Simulation summary

We ran HSE06 hybrid DFT on P-copper tungsten sulfide and found that its calculated minimum direct band gap is 2.66 eV.

When SrAl2As2 (strontium aluminum arsenide) in R-3m is calculated with r2SCAN meta-GGA, the formation energy is -0.8 eV atom⁻¹.

When V14OsSb (vanadium osmium antimonide) in Pm-3m is calculated with a learned potential, quasi-harmonic to first order, on a structure that the potential relaxed and DFT didn't, the linear thermal expansion coefficient αc at 300 K calculated with a machine learning interatomic potential is 7.5 ppm/K.

When CsSn2Ta3O10 (cesium tin tantalum oxide) in Amm2 is calculated with DFT (PBE), the V/N is 16 Å^3/atom.

We ran r2SCAN meta-GGA on Rb2U3O8(IO3)4 in P-1 and found that its εs is 13.

We ran r2SCAN meta-GGA on CsGaOBr2 in P-4 and found that its V/N is 33 Å^3/atom.

When Li4(I2)(TeO3)2 in P21/c is calculated with r²SCAN+rVV10, the calculated EP at the smallest direct gap is 0.13 eV.

When LiHf2N3 (lithium hafnium nitride) in Cmcm is calculated with r2SCAN meta-GGA, the electron density-of-states effective mass is 0.401 m0, the electron effective mass in the lightest direction is 0.197 m0, the effective electron mass mn* in the direction of largest mass is 1.571 m0, the energy separation to the next conduction band at the CBM is 1.57 eV, the hole density-of-states effective mass is 1.12 m0 and the lowest hole effective mass in any crystal direction is 0.21 m0.